Calculated properties

We ran r²SCAN on a neutral In_{Sc} center in ScRhIn5 (space group P4/mmm) (28 atoms/cell) and found that its average outward relaxation of the first-neighbor shell around the defect is 0.019 Å and its largest atomic shift in the host crystal is 0.076 Å.